DFT results

Q: What does hybrid DFT (HSE06) give for a Ru_Zr center in monoclinic ZrO2 (charge 0, spin 1, about C1 symmetry, nucleus: Zr with 7 O at 2.06 to 2.30 Å, 3.34 Å from the atom with the most spin) (remark: hardly checked against measurements for such a metal; the isotropic part is numerically unsure by about 3 MHz; the isotropic part lacks core polarization)?
A: The principal ⁹¹Zr hyperfine value (smallest in size) is -6.45 MHz, the principal ⁹¹Zr hyperfine value (middle in size) is -6.80 MHz and the principal ⁹¹Zr hyperfine value (largest in size) is -8.83 MHz.